DFT results

Task: estimate the r2SCAN+rVV10 result for NaBiS2 (R-3m).
Answer: density 5.23 g/cm³, ΔE vs. competing phases -95 meV atom⁻¹ and E<sub>coh</sub> 3.35 eV per atom

Q: What does hybrid DFT (HSE06) give for Na<sub>2</sub>Ga<sub>2</sub>GeS<sub>6</sub> (Fdd2)?
A: The calculated E<sub>g</sub> is 3.9 eV.
Experiment gives it a band gap of 3.1 eV (orthorhombic).

Q: What does r2SCAN+U give for GaMoO3 (C2/c)?
A: The density is 5.46 g/cm³ and the ΔE vs. competing phases is 92 meV atom⁻¹.

Task: estimate the DFT (r2SCAN) result for SrIr (Cmcm).
Answer: density 8.32 g/cm³, ΔE vs. competing phases 27 meV atom⁻¹, E<sub>coh</sub> 4.79 eV per atom and density of states at the Fermi energy 0.44 per eV per atom

Q: What does DFT (r2SCAN) give for the (001) surface of Cu7Ag (Pmmm)?
A: The r²SCAN adsorption energy E<sub>ads</sub> of molecularly adsorbed H<sub>2</sub>O is -0.50 eV.

Q: What does DFT (r2SCAN) give for a HfMn<sub>6</sub>GaGe<sub>5</sub>(0001) slab (P6mm)?
A: The r²SCAN adsorption energy of O is -0.46 eV, the r²SCAN adsorption energy of N is -0.42 eV and the E<sub>ads</sub>(N) − E<sub>ads</sub>(O) (r2SCAN) is 0.038 eV.

Task: estimate the DFT (r2SCAN) result for potassium monophosphide (P2<sub>1</sub>2<sub>1</sub>2<sub>1</sub>).
Answer: formation enthalpy -0.6 eV per atom

Task: estimate the r2SCANh result for Ba8BeSn7O16 (P1).
Answer: net magnetic moment μ 0.0 μB/atom

Task: estimate the r2SCAN+rVV10 result for a Cu<sub>2</sub>FeSn<sub>3</sub>S<sub>8</sub>(10-11) slab (R-3m) (spin-paired calculation).
Answer: E<sub>surf</sub> 0.6 J m-2

Task: estimate the r2SCAN+rVV10 result for beta-sodium gallate.
Answer: density 4.00 g/cm³, ΔE vs. competing phases 10 meV atom⁻¹ and E<sub>coh</sub> 4.56 eV per atom
As measured, it has a density of 3.91 g/cm³ (β-NaFeO2 type).

Task: estimate the r2SCAN+U result for the (01-1) surface of BiNiVO5 (P-1).
Answer: E<sub>surf</sub> 0.7 J m-2

Task: estimate the hybrid DFT (HSE06) result for Cu2MgSnSe4 (I-42m).
Answer: calculated direct band gap 1.04 eV, calculated fundamental gap including spin–orbit effects 0.97 eV, density 5.01 g/cm³ and ΔE vs. competing phases -4 meV atom⁻¹
Experimentally, it has a density of 5.197 g/cm³ (tetragonal, X-ray density).

Task: estimate the DFT (LDA) result for Hf<sub>2</sub>ZrN<sub>2</sub> (R-3m).
Answer: formation enthalpy -1.8 eV per atom

Q: What does DFT (r2SCAN) give for Nb27N (I4/mmm) (no spin)?
A: The calculated E<sub>g</sub> is 0.0 eV.

Task: estimate the hybrid DFT (HSE06) result for BiSbTe<sub>3</sub> (R3m).
Answer: calculated E<sub>g</sub> 0.6 eV

Q: What does DFT (PBEsol) give for ordered Zr<sub>0.25</sub>Ti<sub>0.75</sub>N (Cmmm)?
A: The calculated E<sub>g</sub> is 0.0 eV.

Q: What does DFT (r2SCAN) give for Co<sub>4</sub>Ga<sub>13</sub> (C2/m)?
A: The average volume per atom is 14 Å³/atom.

Task: estimate the hybrid DFT (HSE06) result for rubidium tellurite (C2/m).
Answer: calculated E<sub>g</sub> 4.8 eV

Task: estimate the DFT (r2SCAN) result for CeIr<sub>3</sub>Si<sub>2</sub> (Imma).
Answer: elongation of the Wulff polyhedron 1.01, flatness of the Wulff construction 1.08, surface energy weighted by Wulff facet area fractions 1.84 J m-2, formation energy at a particle size of 5 nm -0.784 eV per atom and degree of sphericity of the equilibrium crystal habit 0.94

Task: estimate the DD-r2SCANH with spin-orbit coupling result for Ba<sub>6</sub>ThO<sub>8</sub> (Fm-3m).
Answer: calculated E<sub>g</sub> 5.1 eV

Q: What does DFT (r2SCAN) give for B35 CoSn?
A: The net magnetic moment μ is 0.0 μB/atom.

Task: estimate the DFT (r2SCAN) result for LuTiO3Br (C2/m).
Answer: density 6.39 g/cm³, ΔE vs. competing phases 0 meV atom⁻¹ and E<sub>coh</sub> 6.39 eV per atom

Task: estimate the r2SCAN+rVV10 result for Hg<sub>4</sub>Te<sub>2</sub>SeS (I-4).
Answer: average volume per atom 31 Å³/atom

Task: estimate the DFT (r2SCAN) result for Y<sub>16</sub>Hf<sub>15</sub>AsO<sub>56</sub> (R-3m) (remark: the magnetic order is undecided).
Answer: net magnetic moment μ 0.0 μB/atom